Simulation summary

Q: What does hybrid DFT (HSE06) give for the Cl–vacancy complex (Cl_{C}–V_{Si}) in 4H-SiC (P63mc) (4H polytype, charge 0, spin 1/2, on the hexagonal site of C and the quasi-cubic site of Si, about C1 symmetry, nucleus: C with 3 Si at 1.83 to 1.84 Å, with the most spin)?
A: The ¹³C Fermi contact term a is 99.2 MHz, the axial component b of the carbon-13 hyperfine tensor (A∥ = a + 2b) is 55.9 MHz, the integrated spin magnetization in the atom's Voronoi volume is 0.639 electrons, the integrated s spin density inside the atomic PAW sphere is 0.025 electrons and the p-orbital spin population in the atom's PAW sphere is 0.317 electrons.

Q: What does hybrid DFT (HSE06) give for the NV center (N_{C}–V_{C}) in diamond (C) (charge -2, spin 1/2, about Cs symmetry, nucleus: C with 4 C at 1.48 to 1.55 Å, 1.48 Å from the atom with the most spin, mean of 2 alike)?
A: The ¹³C Fermi contact term a is -15.7 MHz, the axial component b of the carbon-13 hyperfine tensor (A∥ = a + 2b) is 0.90 MHz, the integrated spin magnetization in the atom's Voronoi volume is -0.005 electrons, the integrated s spin density inside the atomic PAW sphere is -0.002 electrons and the p-orbital spin population in the atom's PAW sphere is -0.010 electrons.